PdSnBr6 (space group R3) by rev-vdW-DF2 -> D_calc 4.80 g/cm3, formation energy with respect to competing phases 82 meV atom⁻¹
orthorhombic ScFeSrO4 (space group Pmn2_1) by r²SCAN+U+rVV10 -> D_calc 3.88 g/cm3